With r2SCAN, we obtain for monoclinic YTh₃O₈ (space group #12) a formation energy of -3.88 eV/atom. Calculations on Hf2Ti3Si4 (space group P21/c) with r2SCAN yield a formation energy of -0.91 eV/atom. With r2SCAN, we obtain for hexagonal LiYGa₄ (space group #187) a formation energy of -0.57 eV/atom. With r2SCAN+rVV10, we obtain for tetragonal P₄O₆S₄ (space group #120) a formation energy of -1.35 eV/atom. Calculations on Mg14CrVO16 (space group Pmmm) with r2SCAN+U yield a formation energy of -2.88 eV/atom. Calculations on La3Ag (space group Imm2) with r2SCAN yield a formation energy of -0.11 eV/atom. Calculations on tetragonal CaMgMo₂O₈ (space group #119) with r2SCAN yield a formation energy of -2.52 eV/atom. With r2SCAN+rVV10, we obtain for monoclinic In₃SnI₅ (space group #15) a formation energy of -0.51 eV/atom. With r2SCAN+rVV10, we obtain for Tl2RuBrCl5 (space group Fmm2) a formation energy of -1.00 eV/atom. With r2SCAN+rVV10, we obtain for tetragonal Ag₂MgSbS₄ (space group #82) a formation energy of -0.45 eV/atom. Calculations on C12H15Cl2CoN4O (space group P-1) with r2SCAN+rVV10 yield a formation energy of -0.24 eV/atom. With r2SCAN, we obtain for Ti2Pt9Sb (space group P4/mmm) a formation energy of -0.66 eV/atom. With r2SCAN+rVV10, we obtain for Tl2SnTeS5 (space group Cmc21) a formation energy of -0.32 eV/atom. Calculations on trigonal V₄Mn₂Fe₃ (space group #164) with r2SCAN yield a formation energy of -0.13 eV/atom. With r2SCAN, we obtain for orthorhombic Sc₆Ni₂Sb (space group #71) a formation energy of -0.48 eV/atom. With r2SCAN, we obtain for cubic Yb₂TcH₆ (space group #225) a formation energy of -0.65 eV/atom. With r2SCAN+rVV10, we obtain for tetragonal Bi₂Cu₂InO₄Se₂ (space group #139) a formation energy of -1.06 eV/atom. Calculations on monoclinic HfZrTiNi₄As₄ (space group #6) with r2SCAN yield a formation energy of -0.80 eV/atom. Calculations on Sc3PS2 (space group Immm) with r2SCAN yield a formation energy of -2.02 eV/atom. Calculations on TlGdZnS3 (space group Cmcm) with r2SCAN+rVV10 yield a formation energy of -1.40 eV/atom. Calculations on orthorhombic Hf₄NiRu₃ (space group #47) with r2SCAN yield a formation energy of -0.72 eV/atom. Calculations on tetragonal Y₂RhIr₃Si₄ (space group #115) with r2SCAN yield a formation energy of -1.18 eV/atom. With r2SCAN, we obtain for monoclinic Lu₄N₂S₃ (space group #12) a formation energy of -2.20 eV/atom. With r2SCAN, we obtain for monoclinic KB₃SeO₇ (space group #14) a formation energy of -2.14 eV/atom. Calculations on monoclinic K₃Pu(PO₄)₂ (space group #11) with r2SCAN yield a formation energy of -2.75 eV/atom. Calculations on Ba2BePaS5 (space group P21) with r2SCAN+rVV10 yield a formation energy of -1.99 eV/atom. Calculations on cubic ordered Ba₀.₅Sr₀.₅B₆ (space group #225) with r2SCAN yield a formation energy of -0.51 eV/atom. With r2SCAN+rVV10, we obtain for monoclinic La₆AsP₂Te₃ (space group #12) a formation energy of -1.91 eV/atom. Calculations on C12H13Br2N3Pd (space group P-1) with r2SCAN+rVV10 yield a formation energy of -0.07 eV/atom. With r2SCAN, we obtain for rhombohedral LaNi₄CuGa₂ (space group #166) a formation energy of -0.34 eV/atom. With r2SCAN, we obtain for orthorhombic La₄Rh₃Au (space group #25) a formation energy of -0.80 eV/atom. Calculations on triclinic C₁₈H₁₂FNO₃ (space group #2) with r2SCAN+rVV10 yield a formation energy of -0.18 eV/atom.